DFT results

DFT (r2SCAN) run on regular Si-N bond near the interface of Si3N4 on the polar faces of GaN, 1.1 Å into the amorphous Si3N4 from interface 2, the N face, (000-1), of GaN against Si3N4, total charge 0, reaction: Si-N + HF → Si-F + H-N (remark: one path at one site in one model; the bonds that change differ from those named; may include a change elsewhere in the stack; not checked against measurements) finished: E_IS − E(site⁰) − E(HF, gas) = -0.54 eV, energy at the top of the minimum-energy path relative to the unreacted neutral site and isolated HF = 2.38 eV, formation energy of the final state from the neutral site and gas-phase HF = -0.86 eV
DFT (r2SCAN) run on regular Al-O bond near the interface of Al2O3 on As-terminated In0.5Ga0.5As(001), 1.0 Å into the amorphous Al2O3 from interface 1, the upper As-terminated (001) face of In0.5Ga0.5As against Al2O3, total charge 0, reaction: Al-O + HF → Al-F + H-O (remark: one path at one site in one model; the bonds that change differ from those named; not checked against measurements) finished: E_IS − E(site⁰) − E(HF, gas) = -0.28 eV, energy at the top of the minimum-energy path relative to the unreacted neutral site and isolated HF = 0.82 eV, formation energy of the final state from the neutral site and gas-phase HF = -0.01 eV
r²SCAN+rVV10 run on ordinary In–O bond in the vicinity of the interface of amorphous Al2O3 on amorphous In3GaZn2O8, 1.7 Å into the amorphous In3GaZn2O8 from interface 1, total charge 0, reaction: among the atoms of In-O + HF, a step that breaks In-O, Zn-O, O-Al and O-H and forms Ga-F, In-O, In-O and O-H (remark: one path at one site in one model; not checked against measurements) finished: E_IS − E(site⁰) − E(HF, gas) = -0.23 eV, formation energy of the final state from the neutral site and gas-phase HF = -1.13 eV
DFT (r2SCAN) run on a regular Zn-O bond near the interface of amorphous SiO2 on amorphous InGaZnO4, 0.6 Å into the amorphous SiO2 from interface 1, total charge 0, reaction: Zn-O + HF → Zn-F + H-O (remark: one path at one site in one model; not checked against measurements) finished: E_IS − E(site⁰) − E(HF, gas) = -0.26 eV, energy at the top of the minimum-energy path relative to the unreacted neutral site and isolated HF = 0.89 eV, formation energy of the final state from the neutral site and gas-phase HF = 0.80 eV
hybrid DFT (HSE06) run on a regular Si-Si bond near the interface of Si4O5N2 on Si(001), 1.0 Å into the Si from interface 1, total charge 0, reaction: Si-Si + HF → Si-F + H-Si (remark: one path at one site in one model; not checked against measurements) finished: E_IS − E(site⁰) − E(HF, gas) = -0.06 eV, energy at the top of the minimum-energy path relative to the unreacted neutral site and isolated HF = 1.44 eV, formation energy of the final state from the neutral site and gas-phase HF = -0.50 eV
HISS run on ordinary In–O bond in the vicinity of the interface of amorphous Al2O3 on amorphous InGaZn4O7, 2.0 Å into the amorphous InGaZn4O7 from interface 2, total charge 0, reaction: among the atoms of In-O + HF, a step that breaks In-O, Zn-F, Zn-O, Zn-O, O-H and Al-O and forms In-F, Zn-O, Zn-O, Zn-F, O-Al, Al-O and O-H (remark: one path at one site in one model; not checked against measurements) finished: E_IS − E(site⁰) − E(HF, gas) = -0.11 eV, formation energy of the final state from the neutral site and gas-phase HF = -0.91 eV
DFT (r2SCAN) run on regular Si-O bond near the interface of HfO2/SiO2 on Si0.75Ge0.25(001) strained to Si, 0.5 Å into the amorphous SiO2 from interface 1, the upper (001) face of Si0.75Ge0.25 against SiO2, total charge 0, reaction: Si-O + HF → Si-F + H-O (remark: one path at one site in one model; not checked against measurements) finished: E_IS − E(site⁰) − E(HF, gas) = -0.22 eV, energy at the top of the minimum-energy path relative to the unreacted neutral site and isolated HF = 0.75 eV, formation energy of the final state from the neutral site and gas-phase HF = -0.04 eV
RPBE run on a regular In-O bond near the interface of amorphous HfO2 on amorphous In3GaZn2O8, 2.3 Å into the amorphous In3GaZn2O8 from interface 1, total charge 0, reaction: among the atoms of In-O + HF, a step that breaks O-H and forms O-H (remark: one path at one site in one model; not checked against measurements) finished: E_IS − E(site⁰) − E(HF, gas) = 0.60 eV, formation energy of the final state from the neutral site and gas-phase HF = 0.94 eV
DFT (r2SCAN) run on regular Hf-O bond near the interface of monoclinic HfO2(001) on amorphous SiO2, 0.3 Å into the monoclinic HfO2 from interface 1, total charge 0, reaction: Hf-O + HF → Hf-F + H-O (remark: one path at one site in one model; the bonds that change differ from those named; not checked against measurements) finished: E_IS − E(site⁰) − E(HF, gas) = -0.40 eV, energy at the top of the minimum-energy path relative to the unreacted neutral site and isolated HF = -0.15 eV, formation energy of the final state from the neutral site and gas-phase HF = -0.52 eV